DFT results

formula, space group, case, functional, remark, result
reaction IrCl(CO)3(g) + 1/6 (CH3)2NNH2(g) → Ir(s) + 1/3 HCN(g) + 3 CO(g) + HCl(g), -, -, optB88-vdW//rev-vdW-DF2, "this method missed its lab check, putting depositions too far uphill", "electronic reaction energy ΔEr 2.44 eV; ΔG_rxn (200 °C, each gas at 1 bar) 0.10 eV; ΔG_rxn (300 °C, each gas at 1 bar) -0.33 eV; ΔG_rxn (400 °C, each gas at 1 bar) -0.76 eV"
the gas-phase reaction Al(CH3CH(CH3)O)(C2H5)2 → Al(C2H5)2(CH3) + CH3CHO, -, -, transition-state theory on CCSD(T)//PBE0-D3(BJ) with Lindemann falloff, the same calculation in ωB97M-V missed its lab check on main-group rates; the saddle lies below the separated products, log10 of the rate coefficient in s⁻¹ at 300 °C with N2 as bath gas at 100 Pa -2.2
Cl⁺ + Rh + 2e⁻ channel in the electron ionization of gas-phase RhCl, -, -, B2GP-PLYP-D3(BJ)//ωB97X-D3(BJ), not checked against measurements; a ground state's spin is unsure; an atom's spin-orbit lowering may be too small, "Eth (thermochemical, 0 K) 16.36 eV"
gaseous WSCl4⁺, -, "doublet, cation of: tetrachlorosulfidotungsten", ωB97X-D3(BJ), -, minimum Hirshfeld atomic spin population ρs(Cl) -0.01; highest Hirshfeld-partitioned spin population at a single Cl center 0.12
polar Pca2₁ phase of Hf0.5Zr0.5O2 with 6.25 cat.% Ca and compensating vacancies on 3.12% of O sites, -, "film orientation (111), biaxial strain +2%, alloy model: one Hf15Zr15Ca2O62 SQS, domain state: single, tensor axes: 1 = long axis, 3 = P direction from the fluorite reference", DFT-LDA, not checked against measurements, C44 73 GPa; C55 63 GPa; C66 90 GPa
InP, F-43m, "Sc on In's site at the antiphase boundary on (110), after sliding sideways from the ideal structure, charge 0", r²SCAN, -, "Bader charge of Sc at the site nearest the fault plane 1.64 e; distance between scandium and its closest atom, for Sc on the site nearest the fault plane 2.517 Å; Q_Bader(Sc), far from the fault 1.74 e; nearest-neighbor distance of Sc far from the fault 2.556 Å; relaxation volume at a bulk-like site far from the fault plane 0.9 Å^3"
non-crystalline InGaZnO4 formed by cooling at 270 kelvin per picosecond, -, "O atom (neighbours Ga at 1.85 Å (which has 4 O), Ga at 1.96 Å (4 O), Zn at 2.00 Å (4 O); 2.29 Å from the defect) at an O vacancy (charge +2; the missing O was bonded to 1 In, 1 Ga and 1 Zn; nearest metals In at 1.9 Å, Zn at 2.0 Å, Ga at 2.5 Å, Ga at 3.1 Å and Ga at 3.3 Å)", r²SCAN, such values missed their lab check; a learned potential made the glass, ¹⁷O quadrupole coupling constant (C_Q) 3.41 MHz; EFG asymmetry parameter η 0.76
gaseous BH2(OH2), -, name: aquadihydridoboron, ωB97M-V without VV10//ωB97X-D3(BJ), not checked against measurements, mean static electronic polarisability 5.61 Å^3
CHF3 on the Ru(0001) surface covered by one monolayer of H occupying fcc threefold hollows, -, "molecular adsorption, coverage 0.99 nm⁻²", rev-vdW-DF2, not checked against measurements, "energy of adsorption, negative when adsorption is favorable -0.17 eV"
Pca21-phase HfO2 doped with 6.25% Gd and 3.12% Si (cation-site basis) and containing 1.56% compensating O vacancies (O-site basis), -, "stress-free cell, one SQS of composition Hf29Gd2SiO63, uniform +P to -P reversal, polar ↔ spacer layers", r2SCAN+rVV10, this method missed its lab check; includes an atom's hop to another site; another path to the same state is lower; real films switch at far lower fields, "intrinsic Ec from the steepest slope of the path (forward) 14.4 MV/cm; intrinsic switching field from the maximum slope of the energy path, backward 12.2 MV/cm"
"Si nitride Si-N bond cleavage by HF + H3O⁺ (SiH(OH)2-NHSiH3 cluster, water as solvent)", -, "with 3 extra water molecules treated explicitly, 1 mol L⁻¹ preassembled etchant, via an associative pathway", PBE0-D3(BJ)/SMD//B3LYP-D4, this method missed its lab check; the change with temperature is unreliable; ωB97M-V's Si-N barriers are far below those from measured etch rates, log10 of the Eyring rate constant per bond (s⁻¹) at 80 °C and 1 M preassociated etchant 7.1
polar dissociation of an isolated FeH(CO)3 molecule to Fe(CO)3⁺ and H⁻ by electron impact, -, -, B2GP-PLYP-D3(BJ)//ωB97X-D3(BJ), not checked against measurements, "Eth (thermochemical, 0 K) 9.55 eV"